| formula | space group | system | theory | remark | me* [m_e] |
|---|---|---|---|---|---|
| ordered Hf0.5Zr0.5GeO4 | Cmm2, orthorhombic | - | DFT (PBE) | - | 0.45 |
| Sr2ZrSnO6 | I4/m | +2% biaxial strain in the (110) plane, other dimensions held | DFT (PBE) | doubtful | 0.45 |
| CdCl2-type nickel chloride | R-3m, rhombohedral | - | rev-vdW-DF2 | doubtful | 1.17 |
| GaN4Sc2Y | I4/mmm, tetragonal | - | DFT (PBEsol) | - | 0.28 |